{"compound": "CaLaGaSi", "space_group": "Amm2", "system": "neutral Ca vacancy, 28-atom cell", "method": "r²SCAN+D3(BJ)-ATM", "density of states within about 0.4 eV of the Fermi energy [states/eV per atom]": 0.480}
{"compound": "NiAuIn2", "space_group": "P-3m1, No. 164", "system": "(11-20) facet, film thickness 6.2 Å", "method": "PBEsol", "E_vac − E_F [eV]": 4.33}